Calculated properties

Sn₃S₂Se [P-3m1, trigonal], neutral S_Se center, 24-atom cell by DFT-PBEsol (remark: doubtful: the k-points may have missed a band edge, or a crossing of bands) -> theoretical HOMO-LUMO gap 0.065 eV
In₃GaSe₃S [P3m1, trigonal], neutral V_In center (next to 1 In and 3 Se), 32-atom cell by rVV10 -> theoretical HOMO-LUMO gap 0.000 eV
Ga₃Al₂Sb₅ [I-4m2, tetragonal], Bi_Sb center (next to 4 Al), 20% Bi by DFT-PBEsol -> theoretical HOMO-LUMO gap 0.034 eV
In4PAs2Sb [R3m], neutral P vacancy, 32-atom cell by PBE+D3(BJ) -> theoretical HOMO-LUMO gap 0.000 eV
In3Ga3PAs5 [Pmm2], Sn substituting for In (next to 2 As and 2 P), 1 in 6 by WC -> theoretical HOMO-LUMO gap 0.000 eV
InAlAsBi [R3m], Se substituting for Bi, 14.3% Se by DFT (r2SCAN) -> theoretical HOMO-LUMO gap 0.000 eV
SiGe₅N₈ [Pm, monoclinic], neutral V_N center (site 4 of 8), 28-atom cell by PBE+D3(BJ) -> theoretical HOMO-LUMO gap 0.000 eV
Ga₄As₃Sb [R3m, rhombohedral], Sn_Ga center (site 2 of 4), 6.25% Sn by DFT-PBE -> theoretical HOMO-LUMO gap 0.000 eV
Na3PaF8 [I4/mmm], O substituting for F, 6.25% O by hybrid DFT (HSE06) -> theoretical HOMO-LUMO gap 3.554 eV, net spin magnetisation per cell 1 μB, maximum site-projected spin moment 0.734 μB
Ge₇Si [Pmn2₁, orthorhombic], neutral V_Ge center (site 6 of 7), 32-atom cell by DFT (LDA) -> theoretical HOMO-LUMO gap 0.000 eV
YScAl4N6 [Cm], C substituting for N (next to 2 Al), 5.56% C by PBEsol0 -> theoretical HOMO-LUMO gap 2.385 eV, net spin magnetisation per cell 1 μB, maximum site-projected spin moment 0.342 μB
Li₂Mn₃NbO₈ [C2/m, monoclinic], Ge_Mn center (site 2 of 2), 1 in 6 by hybrid DFT (HSE06) -> theoretical HOMO-LUMO gap 0.210 eV, net spin magnetisation per cell 11 μB, maximum site-projected spin moment 4.452 μB
InB₂N₃, neutral V_N center in a sheet, 24-atom cell by HSE06@PBE -> theoretical HOMO-LUMO gap 1.629 eV, net spin magnetisation per cell 1 μB, maximum site-projected spin moment 0.188 μB
Hf₂Sn₂S₃Se₅ [Pm, monoclinic], Cl_Se center (site 2 of 5), 1 in 10 by r2SCAN+D3(BJ) -> theoretical HOMO-LUMO gap 0.000 eV
Bi5SbTe6 [P3m1] by HSE03 (remark: doubtful: the step to a band edge, which was taken from another method's bands, may not hold here) -> theoretical HOMO-LUMO gap 0.127 eV
Ge₂Si [P3m1, trigonal], Ga_Si center (site 3 of 4), 1 in 12 by DFT (LDA) -> theoretical HOMO-LUMO gap 0.000 eV
Al₄TeSe₂S [P3m1, trigonal], I_Se center (site 1 of 2), 1 in 8 by PBE+D3 (remark: doubtful: the moment doesn't fit the electron count, so bands are partly filled on this k-mesh) -> theoretical HOMO-LUMO gap 0.000 eV
K₂PdCl₄ [P4/mmm, tetragonal], under +0.75% of biaxial strain in the (001) plane by hybrid DFT (HSE06) -> theoretical HOMO-LUMO gap 3.146 eV
WMoS₃Se [P3m1, trigonal], Sb_Mo center, 1 in 4 by DFT-PBE -> theoretical HOMO-LUMO gap 0.000 eV
Ru₄GeSi₃ [R3, rhombohedral], Mn_Ru center (next to 1 Ge, 6 Ru and 6 Si), 1 in 16 by DFT-PBE -> theoretical HOMO-LUMO gap 0.000 eV
Ti₄AlN₃ MAX phase by revPBE -> theoretical HOMO-LUMO gap 0.000 eV
ZnGeN₂ [R3m, rhombohedral] by DFT (LDA) -> theoretical HOMO-LUMO gap 0.000 eV
Ga₅AlAs₅Sb [P3m1, trigonal] by DFT-PBEsol -> theoretical HOMO-LUMO gap 0.000 eV
Y₃Sc₂Al₂N₇ [R3m, rhombohedral] by DFT-PBEsol -> theoretical HOMO-LUMO gap 0.061 eV